Calculated properties

We ran DFT-PBE on Ga2Ge2O7 (space group C2/c, monoclinic) and found that its frequency of the lowest Γ-point optical mode (negative values denote imaginary frequencies) is 80.90 cm⁻¹.